H2S on the fully Si–OH terminated Si(111) surface, non-dissociative adsorption, θ = 0.87 nm⁻²
functional: r2SCAN+rVV10
remark: an idealized termination
E_def,surf: 0.10 eV
adsorbate deformation energy: 0.01 eV
interaction energy of adsorbate and substrate frozen in their adsorbed geometries: -0.55 eV
adsorption energy contribution from nonlocal vdW correlation: -0.12 eV
change in vibrational zero-point energy (ZPE) due to adsorption: 0.07 eV
highest harmonic wavenumber of the adsorbate: 2586 cm^-1

rock salt TiC in Fm-3m, no. 225, zinc atom occupying a titanium lattice site (Zn_Ti)
functional: RPBE
remark: not checked against measurements
principal value of the isotropic elastic dipole tensor, P (positive = expansive): 3.4 eV

clean Rh(111), surface Rh atom (bonded to 9 Rh, and to Cl of the adsorbate; level with the adsorbate-free surface's top heavy atom; one of 5 alike) beside reacted SiCl4 (split into Cl3Si (on Rh) and Cl (on Rh)), surface coverage 1.01 nm⁻²
functional: PBEsol ΔSCF on r2SCAN+rVV10 geometries
remark: its lab check passed, but had no case like this; other products may be lower
Rh 3d5/2 binding energy (referenced to the Fermi level, calibrated to one measured line): 306.87 eV
Rh 3d5/2 core-level shift with respect to the substrate line: -0.35 eV

gaseous Zr(NCO)(OMe)3⁻, doublet, anion of: (isocyanato)trimethoxozirconium
functional: ωB97X-D3(BJ)
Zr–N distance: 2.218 Å
shortest centre–ligand Zr–O bond distance: 1.982 Å
center-to-ligand d_max(Zr–O): 2.005 Å
θ_min(N–Zr–O): 87 deg
largest N–Zr–O bond angle: 153 deg
narrowest O–Zr–O angle: 100 deg

N_O defect in a-In-Ga-Zn-O with a cation ratio of In:Ga:Zn = 5:1:3, first shell of the O site before the defect is introduced: Zn at 2.06 Å, In at 2.09, 2.12 and 2.46 Å
functional: r2SCAN
remark: a learned potential made the glass; not checked against measurements, and a related check on crystals missed; the RPA puts such levels lower in energy; one site in one model
transition level (+/-) below E_c: 0.40 eV

MeCpH adsorbed on Ru(0001), MeCpH: 1-methylcyclopentadiene
functional: r2SCAN+rVV10//rev-vdW-DF2
remark: the same calculation in rev-vdW-DF2 missed its lab check
adsorbate binding energy (negative = attractive): -2.78 eV
formation energy with CH4(g) and H2(g) as reference states: 4.53 eV

a 6-atom Ir cluster on α-cristobalite SiO2(101) with 4.9 Si-CH3 per nm², lowest form found, unreacted with the surface
functional: PBEsol
remark: the same calculation in r2SCAN+rVV10 missed its lab check; rests on an intact structure that is metastable against reacting with the surface
energy released per atom when isolated adatoms aggregate into the cluster (positive if exothermic): 4.40 eV
E_f/atom, referenced to the bulk metal: 3.44 eV
cluster binding energy per atom with respect to atoms in vacuum (> 0 if bound): 4.94 eV
energy to split into supported clusters of 4 and 2 atoms: 5.24 eV

1L-WS2 on polar 1L-CuInP2S6, 2×2 WS2 on the Cu side of a 1×1 polar layer strained to match, P toward WS2
functional: rev-vdW-DF2
remark: not checked against measurements
interlayer binding energy: 17.92 meV/Å^2
van der Waals gap (distance between facing atomic planes): 3.250 Å
electric potential of the vacuum above relative to the vacuum below: 0.406 V

single Re atom on freestanding pristine monolayer 1H-WS2
functional: HSE06+rVV10 on r2SCAN+rVV10 geometries
remark: not checked against measurements; a trap on the path costs more to leave; assumes that the spin changes freely
out-of-plane migration barrier through the layer from the landing site: 1.85 eV

low-density a-InGaZnO4 (ρ = 5.24 g/cm³), Zn atom (bonded to 4 O; 3.61 Å from the defect) at interstitial H (charge -1; as a hydroxyl; nearest metals Zn at 2.6 Å, In at 2.7 Å, In at 2.7 Å, Ga at 3.0 Å and Ga at 3.3 Å)
functional: HSE06 on r2SCAN geometries
remark: such values missed their lab check; a learned potential made the glass; metals trap two of the electrons, and in HSE06 such forms are almost never as stable as charge +1; includes a lasting rearrangement of the glass
C_Q(⁶⁷Zn): 18.1 MHz

GeCl4 adsorbed on the clean α-Al2O3(0001) surface, coverage 0.73 per nm², reacted: split into GeCl3 (on Al and O) and Cl (on Al), 1 Ge-Cl bond opened
functional: HSE06-D3//r2SCAN+rVV10
remark: not checked against measurements; other products may be lower
adsorption energy of the reacted state relative to the gas-phase molecule (negative if exothermic): -2.21 eV

free-standing (111) slab of polar orthorhombic (Pca21) ZrO2 with 5 cation layers, top and bottom surfaces each with 1 adsorbed NH3 per 46 Å² cell, polar direction c
functional: r2SCAN+rVV10
remark: not checked against measurements
bulk energy of the parent phase with respect to monoclinic P21/c bulk: 34.8 meV per cation

cleavage of the Si–O bond of Si(CH3)3–OSiH3, a molecular model of a low-κ organosilicate dielectric, by HF together with H3PO4 in water, 3 extra explicit H2O, [preassociated etchant] = 1 M, direct route, no adduct
functional: r2SCAN-D4/SMD//B3LYP-D4
remark: this method missed its lab check
Gibbs free energy of the reactant complex relative to the separated reactants at 25 °C: 21.4 kJ/mol
relative Gibbs energy of the TS at 25 °C (Si-F formation, Si-O cleavage and 4 H transfers, separated reactants = 0): 93.8 kJ/mol
free energy of the product complex with respect to the isolated reactants at 25 °C: 21.5 kJ/mol

otherwise clean Si(001)-2×1, with one Ge atom just under the site, reaction GeH3* → GeH2* + H* (decomposition of an adsorbed fragment; the group's H moves to a surface Si atom that is two bonds from its site, and its Ge atom bonds to a surface Si atom that is three or more bonds from its site) at the two atoms of one dimer (Si-GeH3 and Si-H), 2.36 nm² cell
functional: RPBE//r2SCAN+rVV10
remark: not checked against measurements
ΔE_r to the product at the lowest-energy site found: -0.92 eV

180° ferroelectric domain wall lying in the (10-10) plane of wurtzite Ga0.815Sc0.185N, IDB* zigzag inversion boundary, a single random decoration of 216 lattice sites
functional: r2SCAN+rVV10
l_av(Ga), domain interior: 1.953 Å
l_av(Sc), domain interior: 2.071 Å
mean Ga bond length at the domain wall: 1.948 Å
mean Sc bond length at the domain wall: 2.073 Å

SiBr2Cl* → SiBrCl* + Br* on the Si-terminated C54-TiSi2(111) surface
functional: r2SCAN+rVV10//rev-vdW-DF2
remark: the same calculation in rev-vdW-DF2 missed its lab check
E_a from the adsorbed reactant: 0.13 eV